Simulation summary

Task: estimate the HSE06 result for hafnium tin oxide (Hf2SnO5) (P-1).
Answer: computed band gap E_g 2.99 eV

Task: estimate the r2SCAN+rVV10 result for AlIn5Ba6K6P12 (P2/c).
Answer: computed band gap E_g 1.52 eV